{"compound": "Y3Fe7Si2", "space_group": "C2/m", "system": "neutral Y vacancy (16-fold site), 36-atom cell", "method": "DFT (PBEsol)", "average outward breathing displacement of the defect's nearest neighbours [Å]": -0.033, "largest displacement of a host atom [Å]": 0.302}
{"compound": "MgYNi₂Si₂ (101̄0)", "space_group": "#164", "system": "17.4 Å thick film", "method": "DFT (r2SCAN)", "E_surf [J/m^2]": 2.07}